Computed values

We ran HSE06 on a (010)-oriented surface of orthorhombic Ca6Zn5Ga (Cmmm, no. 65) (film thickness 15.3 Å) (remark: doubtful: it includes the strain energy of another functional's geometry) and found that its surface energy per unit area is 0.68 J m-2.
When a (010)-oriented surface of orthorhombic AuBi (Fddd, no. 70) (film thickness 9.1 Å) is calculated with r2SCAN, the surface energy per unit area is 0.54 J m-2.
When a (110)-oriented surface of tetragonal W5Ir4Ni (P4/mmm, no. 123) (film thickness 3.9 Å) is calculated with SevenNet-l3i5 (machine-learned potential), the surface energy per unit area is 2.35 J m-2.
We ran rigid-ion Morse (force field) on the (100) surface of BaSr2O3 (Immm) (7.4 Å film) and found that its surface energy per unit area is 1.04 J m-2.
We ran PBEsol on a (001)-oriented surface of tetragonal TaRh2 (I41/amd, no. 141) (film thickness 6.0 Å) and found that its surface energy per unit area is 2.96 J m-2.
We ran r2SCAN on the (100) surface of HfTaAu (P4/nmm) (5.1 Å film) and found that its surface energy per unit area is 2.26 J m-2.
We ran PBEsol on the (101) surface of Nb5S4 (I4/m) (12.5 Å film) and found that its surface energy per unit area is 1.68 J m-2.
When a (0001)-oriented surface of trigonal Mo2Cr (P-3m1, no. 164) (film thickness 5.3 Å) is calculated with r2SCAN, the surface energy per unit area is 3.03 J m-2.
We ran vdW-DF-C09 on a (110)-oriented surface of cubic Rh2NiGe (Fm-3m, no. 225) (film thickness 4.2 Å) (remark: doubtful: it includes the strain energy of another functional's geometry) and found that its surface energy per unit area is 2.16 J m-2.
When a (10-10)-oriented surface of hexagonal Pd5Zn (P-62m, no. 189) (film thickness 16.3 Å) is calculated with MS-B86bl (remark: doubtful: it includes the strain energy of another functional's geometry), the surface energy per unit area is 1.70 J m-2.
When a (100)-oriented surface of tetragonal TiPt7 (I4/mmm, no. 139) (film thickness 3.9 Å) is calculated with SG4 (remark: doubtful: it includes the strain energy of another functional's geometry), the surface energy per unit area is 2.47 J m-2.
We ran optPBE-vdW on a (110)-oriented surface of cubic La2AuGe (Fm-3m, no. 225) (film thickness 5.3 Å) (remark: doubtful: it includes the strain energy of another functional's geometry) and found that its surface energy per unit area is 0.83 J m-2.
We ran PBEsol on the (100) surface of YRhAu2 (I-4m2) (6.2 Å film) and found that its surface energy per unit area is 1.55 J m-2.
When the (100) surface of Zn3SSeTe (Imm2) (8.1 Å film) is calculated with r2SCAN, the surface energy per unit area is 0.36 J m-2.
We ran PET-MAD-S 1.6 (machine-learned potential) on a (110)-oriented surface of cubic Fr2KAlCl6 (Fm-3m, no. 225) (film thickness 11.2 Å) and found that its surface energy per unit area is 0.24 J m-2.
When a (10-10)-oriented surface of rhombohedral BaCu2Al (R-3m, no. 166) (film thickness 6.2 Å) is calculated with r2SCAN, the surface energy per unit area is 1.08 J m-2.
When a (110)-oriented surface of tetragonal Ti3Cu2Ga (P4/mmm, no. 123) (film thickness 7.9 Å) is calculated with PET-MAD-S 1.6 (machine-learned potential), the surface energy per unit area is 1.83 J m-2.
We ran HSE06 on the (110) surface of Mg3IrAu2 (P4/mmm) (6.6 Å film) (remark: doubtful: it includes the strain energy of another functional's geometry) and found that its surface energy per unit area is 1.26 J m-2.
When a (010)-oriented surface of orthorhombic Au5Ag4In2 (Pbam, no. 55) (film thickness 9.3 Å) is calculated with SevenNet-l3i5 (machine-learned potential), the surface energy per unit area is 0.53 J m-2.
We ran HSE06 on the (11-20) surface of PdCo2NiGe2 (P3m1) (4.0 Å film) (remark: doubtful: it includes the strain energy of another functional's geometry) and found that its surface energy per unit area is 0.89 J m-2.
We ran HSE06 on a (110)-oriented surface of tetragonal ZrTa2Nb3 (P4/mmm, no. 123) (film thickness 9.3 Å) (remark: doubtful: it includes the strain energy of another functional's geometry) and found that its surface energy per unit area is 2.13 J m-2.
When the (100) surface of Ti4NbN4 (I4/m) (6.7 Å film) is calculated with HSE03 (remark: doubtful: it includes the strain energy of another functional's geometry), the surface energy per unit area is 2.41 J m-2.
We ran HSE06 on a (0001)-oriented surface of hexagonal Fr2RbSb (P63/mmc, no. 194) (film thickness 18.0 Å) and found that its surface energy per unit area is 0.10 J m-2.
When the (100) surface of BaAg2SiSe2Te2 (C2) (3.7 Å film) is calculated with vdW-DF-cx (remark: doubtful: it includes the strain energy of another functional's geometry), the surface energy per unit area is 0.38 J m-2.